DFT results

Q: What does DFT (r2SCAN) give for a (100)-oriented surface of ZnHg₂Te₃ (#119) (9.0 Å thick film)?
A: The E_vac − E_CBM is 4.04 eV.

Task: estimate the MACE-MPA-0 (machine-learned potential) result for the Pd_{Cu}⁰ defect (next to 3 Cu and 9 Pd) in InCu₄Pd₇ (#2) (vs. pure elements, 24 atoms/cell).
Answer: ΔEf 0.07 eV

Q: What does DFT (PBEsol) give for the (10-10) surface of Ba2Pt4InSn (P-3m1) (8.0 Å film)?
A: The E_vac − EF is 3.60 eV.

Q: What does DFT (r2SCAN) give for the Cd_{Te}⁰ defect (site 1 of 6) in Zn₃Hg₂CdTe₆ (#6) (vs. pure elements, 24 atoms/cell)?
A: The ΔEf is 2.13 eV.

Task: estimate the SevenNet-l3i5 (machine-learned potential) result for PrLi₃Sb₂ (#164).
Answer: V/N 22.7 Å³ per atom

Q: What does DFT (PBEsol) give for RbFrO₄ (#12) (remark: without LO-TO splitting)?
A: The highest-frequency Γ mode without LO–TO splitting is 1186 1/cm.

Q: What does rigid-ion Morse (force field) give for Al2Si2O7 (C2/m) (remark: doubtful: it relaxed to a cell whose proportions differ from the given one's by over 8%)?
A: The softest optical mode frequency at q = 0 (negative if unstable) is -116.0 1/cm.

Q: What does r2SCAN+D3(BJ)-ATM give for Ga₄V₂Hf (#139)?
A: The density of electronic states g(E) within roughly 0.4 eV on either side of the Fermi level is 0.425 states/eV per atom.

Task: estimate the DFT-LDA result for a slab cut parallel to the (100) plane of CdK₂GeSe₄ (film thickness ~8 Å, plane indexed on the ordered lattice).
Answer: valence band maximum below the vacuum level 5.63 eV

Q: What does DFT (r2SCAN) give for the Sc_{Ca} defect in In₂Pd₄YCa (#187) (1-in-4 replacement)?
A: The density of electronic states g(E) within roughly 0.4 eV on either side of the Fermi level is 0.503 states/eV per atom.

Q: What does hybrid DFT (HSE06) give for MoGe₅N₈ (#53) (two widely spaced dopants) (remark: doubtful: it includes the strain energy of another functional's geometry)?
A: The E_int of the pair (< 0 for attraction) is -0.532 eV.

Q: What does PET-MAD-S 1.6 (machine-learned potential) give for NbTi₅C₂As₂ (#38)?
A: The V/N is 13.8 Å³ per atom.

Task: estimate the hybrid DFT (HSE06) result for PbCa₂Br₆ (#162).
Answer: theoretical Eg (direct) 4.649 eV

Q: What does hybrid DFT (HSE06) give for ordered Mg₀.₅Zn₀.₅Sc₂O₄ (#160)?
A: The theoretical largest gap near EF is 5.736 eV and the theoretical E_LUMO − E_HOMO is 5.736 eV.

Task: estimate the optB86b-vdW result for Ag12Ga3Sn (P4/mmm) (remark: doubtful: the k-mesh, or the interpolation on it, may be too coarse).
Answer: density of electronic states g(E) within roughly 0.4 eV on either side of the Fermi level 0.350 states/eV per atom

Q: What does SCAN+rVV10 give for a neutral Fr vacancy in Fr2PdBr6 (Fm-3m) (36-atom cell) (remark: doubtful)?
A: The total magnetization of the cell is 0.997 μB.